Simulation summary

With ωB97X-D3(BJ), we obtain for the reactant complex (RC) for the ligand-exchange reaction WH3Cl3 + BH3 → WH4Cl2 + BH2Cl in the gas phase (2S+1 = 1) a distance between the B and Cl atoms that become bonded in the reaction of 3.39 angstrom and a Mayer bond order for the boron–chlorine bond established in the course of the reaction of 0.00.